Calculated properties

1. CaAg2S2 in P-3m1: r2SCAN meta-GGA (remark: without LO-TO splitting) highest optical phonon frequency at Γ 259 cm^-1
2. La2CuRuO6 in C2/m: PBEsol+U (remark: without LO-TO splitting) highest optical phonon frequency at Γ 664 cm^-1